hybrid DFT (HSE06) gives F on O's site next to Si on Hf's site in HfSiO4 in I41/amd (in its lowest form at each charge) (remark: not checked against measurements) a change in formation energy at a hydrostatic volume change of -1.5% (charge -1, Fermi level at the valence band top) of 185 meV, a change in formation energy at a hydrostatic volume change of +1.5% (charge -1, Fermi level at the valence band top) of -202 meV, a change in formation energy at -2% biaxial strain in the (001) plane (charge -1, Fermi level at the valence band top) of 231 meV, a change in formation energy at +2% biaxial strain in the (001) plane (charge -1, Fermi level at the valence band top) of -330 meV, a change in formation energy at -1% strain under uniaxial stress along [100] in the most favourable orientation (charge -1, Fermi level at the valence band top) of 53 meV and a change in formation energy at +1% strain under uniaxial stress along [100] in the most favourable orientation (charge -1, Fermi level at the valence band top) of -80 meV.
hybrid DFT (HSE06) predicts that Mg on Hf's site next to Nb on Hf's site in monoclinic HfO2 in P21/c (in its lowest form at each charge) (remark: the supercell may bias an open shell's anisotropy; not checked against measurements) has a change in formation energy at a hydrostatic volume change of -1.5% (charge -2, Fermi level at the valence band top) of 22 meV, a change in formation energy at a hydrostatic volume change of +1.5% (charge -2, Fermi level at the valence band top) of 10 meV, a change in formation energy at -2% biaxial strain in the (001) plane (charge -2, Fermi level at the valence band top) of 71 meV, a change in formation energy at +2% biaxial strain in the (001) plane (charge -2, Fermi level at the valence band top) of -51 meV, a change in formation energy at -1% strain under uniaxial stress along [100] (charge -2, Fermi level at the valence band top) of 74 meV and a change in formation energy at +1% strain under uniaxial stress along [100] (charge -2, Fermi level at the valence band top) of -72 meV.
hybrid DFT (HSE06) predicts that Zn incorporated on the Ga sublattice next to Ge incorporated on the Ga sublattice in monoclinic gallium(III) oxide (ground-state structure at each charge state q) (remark: not checked against measurements) has a change in formation energy at a hydrostatic volume change of -1.5% (charge 0) of 26 meV, a change in formation energy at a hydrostatic volume change of +1.5% (charge 0) of -28 meV, a change in formation energy at -2% biaxial strain in the (001) plane (charge 0) of 44 meV, a change in formation energy at +2% biaxial strain in the (001) plane (charge 0) of -62 meV, a change in formation energy at -1% strain under uniaxial stress along [100] (charge 0) of 7 meV and a change in formation energy at +1% strain under uniaxial stress along [100] (charge 0) of -8 meV.
hybrid DFT (HSE06) predicts that Zn on Al's site next to Zn on Al's site in wurtzite AlN in P63mc (in its lowest form at each charge) (remark: not checked against measurements) has a change in formation energy at a hydrostatic volume change of -1.5% (charge 0) of 164 meV, a change in formation energy at a hydrostatic volume change of +1.5% (charge 0) of -168 meV, a change in formation energy at -2% biaxial strain in the (001) plane (charge 0) of 481 meV, a change in formation energy at +2% biaxial strain in the (001) plane (charge 0) of -523 meV, a change in formation energy at -1% strain under uniaxial stress along [100] in the most favourable orientation (charge 0) of 88 meV and a change in formation energy at +1% strain under uniaxial stress along [100] in the most favourable orientation (charge 0) of -101 meV.
hybrid DFT (HSE06) gives Ca on Y's site next to F on O's site in cubic Y2O3 in Ia-3 (in its lowest form at each charge) (remark: the supercell may bias an open shell's anisotropy; not checked against measurements) a change in formation energy at a hydrostatic volume change of -1.5% (charge -1, Fermi level at the valence band top) of 74 meV, a change in formation energy at a hydrostatic volume change of +1.5% (charge -1, Fermi level at the valence band top) of -77 meV, a change in formation energy at -2% biaxial strain in the (001) plane in the most favourable orientation (charge -1, Fermi level at the valence band top) of 44 meV, a change in formation energy at +2% biaxial strain in the (001) plane in the most favourable orientation (charge -1, Fermi level at the valence band top) of -178 meV, a change in formation energy at -1% strain under uniaxial stress along [110] in the most favourable orientation (charge -1, Fermi level at the valence band top) of 2 meV and a change in formation energy at +1% strain under uniaxial stress along [110] in the most favourable orientation (charge -1, Fermi level at the valence band top) of -41 meV.
hybrid DFT (HSE06) predicts that B incorporated on the Si sublattice next to Al incorporated on the Si sublattice in 4H-silicon carbide (ground-state structure at each charge state q) (remark: not checked against measurements) has a change in formation energy at a hydrostatic volume change of -1.5% (charge 0) of -6 meV, a change in formation energy at a hydrostatic volume change of +1.5% (charge 0) of -3 meV, a change in formation energy at +2% biaxial strain in the (001) plane (charge 0) of -74 meV, a change in formation energy at -1% strain under uniaxial stress along [100] in the most favourable orientation (charge 0) of -20 meV and a change in formation energy at +1% strain under uniaxial stress along [100] in the most favourable orientation (charge 0) of -4 meV.
hybrid DFT (HSE06) gives Y incorporated on the Zr sublattice next to Al incorporated on the Zr sublattice in HfZrO4 (HZO) in #7 (ordered alloy, ground-state structure in each charge state) (remark: the pair may not be bound; not checked against measurements) a change in formation energy at a hydrostatic volume change of -1.5% (charge -2, Fermi level at the valence band top) of 90 meV, a change in formation energy at a hydrostatic volume change of +1.5% (charge -2, Fermi level at the valence band top) of -91 meV, a change in formation energy at -2% biaxial strain in the (001) plane (charge -2, Fermi level at the valence band top) of 100 meV, a change in formation energy at +2% biaxial strain in the (001) plane (charge -2, Fermi level at the valence band top) of -180 meV, a change in formation energy at -1% strain under uniaxial stress along [100] (charge -2, Fermi level at the valence band top) of 4 meV and a change in formation energy at +1% strain under uniaxial stress along [100] (charge -2, Fermi level at the valence band top) of -17 meV.
hybrid DFT (HSE06) predicts that Ca on La's site in rhombohedral LaAlO3 in R-3c (in its lowest form at each charge) (remark: rough, as the host's stress is far from linear; not checked against measurements) has a change in formation energy at a hydrostatic volume change of -1.5% (charge -1, Fermi level at the valence band top) of -38 meV, a change in formation energy at a hydrostatic volume change of +1.5% (charge -1, Fermi level at the valence band top) of 34 meV, a change in formation energy at -2% biaxial strain in the (001) plane (charge -1, Fermi level at the valence band top) of -119 meV, a change in formation energy at +2% biaxial strain in the (001) plane (charge -1, Fermi level at the valence band top) of -10 meV, a change in formation energy at -1% strain under uniaxial stress along [100] in the most favourable orientation (charge -1, Fermi level at the valence band top) of -85 meV and a change in formation energy at +1% strain under uniaxial stress along [100] in the most favourable orientation (charge -1, Fermi level at the valence band top) of -23 meV.
hybrid DFT (HSE06) predicts that P incorporated on the Si sublattice next to C incorporated on the O sublattice in alpha-quartz silicon dioxide (ground-state structure at each charge state q) (remark: the supercell may bias an open shell's anisotropy; not checked against measurements) has a change in formation energy at a hydrostatic volume change of -1.5% (charge +1, Fermi level at the valence band top) of -2 meV, a change in formation energy at a hydrostatic volume change of +1.5% (charge +1, Fermi level at the valence band top) of 6 meV, a change in formation energy at -2% biaxial strain in the (001) plane (charge +1, Fermi level at the valence band top) of -17 meV, a change in formation energy at +2% biaxial strain in the (001) plane (charge +1, Fermi level at the valence band top) of 37 meV, a change in formation energy at -1% strain under uniaxial stress along [100] in the most favourable orientation (charge +1, Fermi level at the valence band top) of -24 meV and a change in formation energy at +1% strain under uniaxial stress along [100] in the most favourable orientation (charge +1, Fermi level at the valence band top) of -4 meV.
hybrid DFT (HSE06) gives Te at a substitutional site next to C at a substitutional site in diamond cubic silicon (ground-state structure at each charge state q) a change in formation energy at a hydrostatic volume change of -1.5% (charge +1, Fermi level at the valence band top) of -57 meV, a change in formation energy at a hydrostatic volume change of +1.5% (charge +1, Fermi level at the valence band top) of 52 meV, a change in formation energy at -2% biaxial strain in the (001) plane in the most favourable orientation (charge +1, Fermi level at the valence band top) of -23 meV, a change in formation energy at +2% biaxial strain in the (001) plane in the most favourable orientation (charge +1, Fermi level at the valence band top) of 235 meV, a change in formation energy at -1% strain under uniaxial stress along [110] in the most favourable orientation (charge +1, Fermi level at the valence band top) of -5 meV and a change in formation energy at +1% strain under uniaxial stress along [110] in the most favourable orientation (charge +1, Fermi level at the valence band top) of 0 meV.
hybrid DFT (HSE06) gives Fe incorporated on the Ga sublattice next to F incorporated on the N sublattice in hexagonal gallium(III) nitride (ground-state structure at each charge state q) (remark: not checked against measurements) a change in formation energy at a hydrostatic volume change of -1.5% (charge +2, Fermi level at the valence band top) of 136 meV, a change in formation energy at a hydrostatic volume change of +1.5% (charge +2, Fermi level at the valence band top) of -136 meV, a change in formation energy at -2% biaxial strain in the (001) plane (charge +2, Fermi level at the valence band top) of 410 meV, a change in formation energy at +2% biaxial strain in the (001) plane (charge +2, Fermi level at the valence band top) of -169 meV, a change in formation energy at -1% strain under uniaxial stress along [100] in the most favourable orientation (charge +2, Fermi level at the valence band top) of 140 meV and a change in formation energy at +1% strain under uniaxial stress along [100] in the most favourable orientation (charge +2, Fermi level at the valence band top) of -4 meV.
hybrid DFT (HSE06) gives Si incorporated on the Al sublattice next to Si incorporated on the Al sublattice in sapphire (aluminum oxide) (ground-state structure at each charge state q) (remark: not checked against measurements) a change in formation energy at a hydrostatic volume change of -1.5% (charge -2, Fermi level at the valence band top) of 516 meV, a change in formation energy at a hydrostatic volume change of +1.5% (charge -2, Fermi level at the valence band top) of -517 meV, a change in formation energy at -2% biaxial strain in the (001) plane (charge -2, Fermi level at the valence band top) of 1028 meV, a change in formation energy at +2% biaxial strain in the (001) plane (charge -2, Fermi level at the valence band top) of -1497 meV, a change in formation energy at -1% strain under uniaxial stress along [100] in the most favourable orientation (charge -2, Fermi level at the valence band top) of 175 meV and a change in formation energy at +1% strain under uniaxial stress along [100] in the most favourable orientation (charge -2, Fermi level at the valence band top) of -267 meV.